{"formula": "BeLiP", "sg": "F-43m", "xc": "GW (G0W0 from r²SCAN)", "theoretical band gap [eV]": 2.2}
{"formula": "KAlO2", "sg": "P41212", "xc": "r²SCAN+rVV10", "theoretical band gap [eV]": 4.6}
{"formula": "Na2PdAs2", "sg": "Cmcm", "xc": "HSE06", "theoretical band gap [eV]": 0.8}
{"formula": "F6SSiSn2", "sg": "P1", "xc": "HSE06", "theoretical band gap [eV]": 3.5}